Computed values

r2SCAN with half a core hole run on amorphous InGaZnO4 (a-InGaZnO4), O atom (of a hydroxyl; neighbours Zn at 2.04 Å (which has 4 O), Zn at 2.09 Å (5 O), In at 2.15 Å (6 O); H at 0.987 Å; 0.99 Å from the defect) at interstitial H (charge +1; as a hydroxyl; nearest metals Zn at 2.4 Å, Zn at 2.5 Å, Zn at 2.6 Å, In at 2.7 Å and Zn at 2.9 Å), 1 eV broadening, energies calibrated against the measured ZnO peak (remark: not checked against measurements; a learned potential made the glass; includes a lasting rearrangement of the glass) finished: O K-edge σ_abs at peak 1 of 2 = 1.17 Mb, oxygen K-edge photoabsorption cross section at peak 2 of 2 = 1.28 Mb